Simulation summary

compound	symmetry	system	functional	remark	average mass-only phonon-defect scattering rate at 2 THz [ns⁻¹]	average mass-only phonon-defect scattering rate at 3 THz [ns⁻¹]	average mass-only phonon-defect scattering rate at 4 THz [ns⁻¹]	average mass-only phonon-defect scattering rate at 6 THz [ns⁻¹]	average mass-only phonon-defect scattering rate at 8 THz [ns⁻¹]	average mass-only phonon-defect scattering rate at 12 THz [ns⁻¹]
4H-SiC	P63mc	As on C's site, 4H polytype, hexagonal (h) C site, charge +1, no free-carrier scattering, 1e20 defects/cm³	r2SCAN + T-matrix and Boltzmann transport	this method missed its lab check on dopants that give free carriers	0.41	2.6	12	200	110	63